Calculated properties

HSE06 run on cubic diamond (C), pair made of substitutional germanium and substitutional sulfur, charge -1, spin 1/2, about Cs symmetry, nucleus: C with 4 C at 1.51 to 1.55 Å, 5.3 Å from the atom with the most spin, mean of 2 alike finished: principal ¹³C hyperfine value (smallest in size) = 17.9 MHz, principal ¹³C hyperfine value (middle in size) = 18.2 MHz, principal ¹³C hyperfine value (largest in size) = 21.1 MHz, core-polarization part of the isotropic ¹³C hyperfine coupling = -0.68 MHz
HSE06-D3(BJ) on r2SCAN+rVV10 geometries run on parallel bilayer of Bi2Te3 in AbCaB AbCaB stacking, stacking listed bottom to top, anions in uppercase (remark: not checked against measurements; sensitive to the layer spacing, which this method didn't relax) finished: energy relative to AbCaB CaBcA stacking = 74.70 meV per unit cell
RPBE on rescaled r2SCAN geometries run on W [Pm-3n], I trapped at a vacancy, the lowest of the inequivalent W sites, I next to 14 W (remark: not checked against measurements; the small cell strains the interstitial, raising its energy) finished: binding energy of interstitial I to the vacancy (positive if they attract, without zero-point energy) = 10.04 eV, binding energy of interstitial I to the vacancy (positive if they attract, with zero-point energy from r2SCAN) = 10.06 eV
r2SCAN+rVV10 run on amorphous SrTiO3, reaction Sr-O + H2 → Sr-H + H-O of one molecule with one Sr-O bond, at one 2.54 Å bond picked for a low transition state, with the attacked Sr bonded to 7 O, and the leaving O to 1 Ti and 3 Sr at angles of 100°, 104° and 146° to the bond, in the product (remark: a learned potential made the glass; other bonds change too; reducing the cations instead may be far more favourable; the attacked bond doesn't fully break) finished: distance from the attacked Sr to the leaving O = 2.71 Å, distance from the attacked Sr to the molecule's attacking H = 2.61 Å, distance from the molecule's attacking H to the transferred H = 1.28 Å, distance from the leaving O to the transferred H = 1.05 Å
rev-vdW-DF2 run on Pb_Ga in free-standing monolayer GaSe (remark: not checked against measurements) finished: formation energy when neutral (from fcc Pb and solid Ga) = 1.71 eV
HSE06-D3(BJ)//r2SCAN+rVV10 with a ωB97M-V cluster correction run on α-cristobalite SiO2(101) at a hydroxyl coverage of 4.9 nm⁻² (one OH per silanol Si), reaction O-AlBr2* + NH3 → O-AlBr(NH2)* + HBr (co-reactant's ligand exchange; following O-H* + AlBr3 → O-AlBr2* + HBr; the grafted Al is bonded to one O and one OH of the surface), cell area 1.63 nm² (remark: r2SCAN+rVV10 missed its lab check on barriers; a lower path may exist; the saddle covers only part of the step; the saddle may be that of another motion) finished: activation barrier (from the adsorbed state) = 2.10 eV, transition-state energy (relative to the separated reactants) = 0.90 eV
PBEsol on r2SCAN geometries run on ZrSi2 [Cmcm], beryllium diffusing by the vacancy mechanism, substitutional on the Si site, bound to V_Si, lattice parameters c < a < b (remark: not checked against measurements; activation energies built on it missed their lab check) finished: migration barrier (along [001]) = 1.28 eV, upper bound on the migration barrier (in all three dimensions) = 1.66 eV, top of the highest hop in which the guest moves (above the lowest guest-vacancy pair) = 1.28 eV
RPBE run on a single Co adatom on Cu(111) with Co in a quarter of its top layer (remark: the same calculation in r2SCAN+rVV10 missed its lab check on metal adatoms; the added element's arrangement is assumed) finished: adsorption energy from the free atom (negative if bound) = -2.997 eV
HSE06-D3(BJ)//r2SCAN+rVV10 run on CdF2(111), reaction Cd* + 2 F* + 2 HCOOH(g) → Cd vacancy + Cd(HCOO)2(g) + 2 HF(g) at a top Cd atom (originally bonded to 7 F), 1.50 nm² supercell (remark: r2SCAN+rVV10 missed its lab check on which materials etch) finished: overall reaction energy per atom removed = 3.41 eV
ωB97M-V//ωB97X-D3(BJ) run on gaseous Mo(CH3)3Cl (remark: the singlet is spin-contaminated, so the true gap may be twice this) finished: energy of the singlet relative to the triplet = 40.7 kJ/mol
a mean-field microkinetic model on rev-vdW-DF2 (worse than guessing on published processes) run on thermal ALD of HfSi on Si-terminated HfSi(210) (axes b < c < a) from HfCpCl3, then SiH3CH3, doses: 10 Pa for 2 s then 100 Pa for 10 s, with 5 s purges (remark: this model missed its lab check; the model has no sink for the precursor's carbon, so any that stays limits growth; no growth of HfSi, with solid SiC favoured; that may be false, as this functional puts deposition too far uphill) finished: net Hf growth per cycle (400 °C) = 0.00 atoms/nm², net Si growth per cycle (400 °C) = 0.00 atoms/nm²
HSE06 run on HfSiO4 [I41/amd], pair made of a substitutional nitrogen impurity at the oxygen site and an oxygen vacancy, global-minimum configuration found for each charge state (remark: its two charges lie on unlike sites or axes; not checked against measurements) finished: transition level above valence band (+2/+1) = 1.93 eV, pressure coefficient of the transition level's height above the valence band (+2/+1) = -13 meV/GPa, pressure coefficient of the transition level's depth below the conduction band (+2/+1) = 37 meV/GPa
r²SCAN run on wurtzite GaN [P63mc], F on N's site next to Li on Ga's site, charge 0 (remark: such values missed their lab check, which had only other elements) finished: initial-state Ga 2p binding-energy shift from the perfect crystal (one atom 2.6 Å from the defect's centre) = 0.86 eV, initial-state Ga 2p binding-energy shift from the perfect crystal (mean over 2 atoms 2.7 Å from the defect's centre) = 0.86 eV, initial-state Ga 2p binding-energy shift from the perfect crystal (mean over 2 atoms 3.8 Å from the defect's centre) = -0.37 eV, initial-state Ga 2p binding-energy shift from the perfect crystal (mean over 2 atoms 4.0 Å from the defect's centre) = -0.39 eV
r²SCAN run on substitutional F at the O site in a-InGaZnO with In:Ga:Zn = 5:1:3, in place of O that had bonds to Ga (1.92 Å), Zn (2.14 Å) and In (2.26 and 2.28 Å), n-type limit (EF at CBM), ½F2 and ½O2 reservoirs (remark: a learned potential made the glass; not checked against measurements; one site in one model) finished: formation energy (charge +1) = -1.12 eV
harmonic transition-state theory on rev-vdW-DF2 run on reaction Rh(EtCp)(chd)* → Rh(chd)* + (EtCp)* on Rh(111) precovered with 10.2 H per nm², 1.57 nm² cell, chd: 1,3-cyclohexadiene (remark: this method missed its lab check on clean surfaces' barriers; any barrier to entering the layer is left out; DFT didn't follow the whole path; the saddle is mainly another motion than the bond's breaking; may be too fast, as any rise to the separated fragments isn't counted) finished: log10 of the reaction probability per collision from the gas (300 °C, if the layer doesn't block it) = 0.0
RPBE//rev-vdW-DF2 run on Mo(acac)3(ads) → Mo(CH3C(O)CC(CH3)O)(acac)2(ads) + H(ads) on Zn-precovered Mo(110) (14.3 Zn/nm²), 1.75 nm² cell, acac: acetylacetonate (remark: the clean surface was searched harder than the layer; it binds differently on the clean surface) finished: energy of the transition state less that on the clean surface, both relative to the gas = 5.23 eV